First-principles data

crystal & space group & functional & remark & result \\
\hline
Mg$_2$Si & P6$_3$/mmc, no. 194 & DFT-PBEsol & - & density of states within about 0.2 eV of the Fermi level 0.406 states/eV per atom; Drude plasma energy (mean over directions) 7.788 eV; Drude plasma energy (in the basal plane) 8.232 eV; Drude plasma energy (along c) 6.814 eV; resistivity times mean free path, ρλ (mean over directions) 9.277 10⁻¹⁶ Ω m²; resistivity times mean free path, ρλ (in the basal plane) 8.653 10⁻¹⁶ Ω m² \\
GaLiMgO$_3$ & Imm2, no. 44 & rSCAN & doubtful & hole mass (harmonic mean over directions) 1.562 m_e \\